Calculated properties

With r²SCAN molecular dynamics, we obtain for one impact of a neutral 25 eV Cl atom on reconstructed β-Si3N4(0001) surface, free of adsorbates (normal incidence, impact parameters 1.78 Å to N (0.8 Å deep) and 0.46 Å to Si (1.9 Å deep), slab at 0 K, depth measured from the topmost host atom, positive inward) (remark: one trajectory, not a mean) a projectile depth d(t = 0.8 fs) of -2.11 angstrom, a projectile depth d(t = 6.1 fs) of -1.48 angstrom, a projectile depth d(t = 11.4 fs) of -0.85 angstrom, a projectile depth d(t = 16.8 fs) of -0.22 angstrom, a projectile depth d(t = 22.8 fs) of 0.40 angstrom and a projectile depth d(t = 25 fs) of 0.56 angstrom. With r²SCAN molecular dynamics, we obtain for one impact of a neutral 25 eV Ar atom on initially bare TiN(100), after 5.6 exchanges per nm² of N for O (incident along the normal, aimed at a point 0.1 Å from the highest Ti atom, on a line that passes 0.10 Å from Ti 0.2 Å below the top and 1.94 Å from N at the top, slab at 0 K, depths below the host's highest atom, negative above it) (remark: one trajectory, not a mean) a projectile depth d(t = 44.9 fs) of -1.32 angstrom, a projectile depth d(t = 63.5 fs) of -1.97 angstrom, a projectile depth d(t = 81.6 fs) of -2.64 angstrom, a projectile depth d(t = 98.6 fs) of -3.28 angstrom, a projectile depth d(t = 114.1 fs) of -3.86 angstrom and a projectile depth d(t = 130.9 fs) of -4.49 angstrom.